{"compound": "chlorinated monoclinic HfO2(-111), with 9.2 Cl per nm²", "system": "top Hf atom (originally bonded to 4 O and 3 Cl) carrying 3 NH2 (the surface has 3 Cl fewer), 1.31 nm² cell", "method": "r2SCAN+rVV10", "remark": "includes the strain of a crowded layer", "atoms-in-molecules (AIM) Bader charge of Hf [e]": 2.54, "overall QTAIM (Bader) charge of the ligands [e]": -1.75, "outward displacement of the Hf atom [Å]": 2.35, "shortest bond length between the Hf atom and the surface [Å]": 2.31, "number of bonds anchoring the hafnium atom to the surface that remain": 2}
{"compound": "fluorinated monoclinic HfO2(-111), with 18.3 F per nm²", "system": "top Hf atom (originally bonded to 6 F; already out on the surface, 6.3 Å from its lattice site) carrying 2 HCOO (the surface has 2 F fewer), in a rebuilt form of the surface, 1.31 nm² cell", "method": "r2SCAN+rVV10", "remark": "includes a rearrangement of the surface; the surface has many rebuilt forms, and lower ones may exist; the surface is metastable, as it has a lower form", "atoms-in-molecules (AIM) Bader charge of Hf [e]": 2.86, "overall QTAIM (Bader) charge of the ligands [e]": -1.30, "outward displacement of the Hf atom [Å]": -1.29, "shortest bond length between the Hf atom and the surface [Å]": 2.14, "number of bonds anchoring the hafnium atom to the surface that remain": 4}